| crystal | space group | case | functional | remark | result |
|---|---|---|---|---|---|
| In3Ga2P3Bi2 | R3m, no. 160 | - | MACE-MPA-0 (machine-learned potential) | without LO-TO splitting | highest Γ-point phonon frequency 358 1/cm |
| ZrAg2Cl6 | R-3, no. 148 | - | PET-MAD-S 1.6+D3(BJ) (machine-learned potential) | - | E_form -1.5 eV per atom |
| VCdAgSO3 | P1, no. 1 | - | DFT (PBEsol) | - | lowest q = 0 optical phonon frequency ν_opt (minus sign if imaginary) 53.78 1/cm |
| Pt3Cr2 | I4/mmm, no. 139 | - | DFT (PBEsol) | - | E_form -0.2 eV per atom |
| SbAsO2F2 | P1, no. 1 | - | HSE06+D3(BJ) | - | theoretical E_gap 4.9 eV |
| Hf2ZrCaO7 | C2, no. 5 | under biaxial strain of +2% in the (001) plane | HSE06 hybrid DFT | - | lowest q = 0 optical phonon frequency ν_opt (minus sign if imaginary) 68.15 1/cm |
| FrBe2BO3F2 | R32 | -1% biaxial strain in the (0001) plane | DD-r²SCANH | - | theoretical min. direct gap 9.895 eV |
| RbLi2PSe2S2 | Fmm2, no. 42 | - | PET-OMat-S (machine-learned potential) | - | bulk modulus K 25 GPa |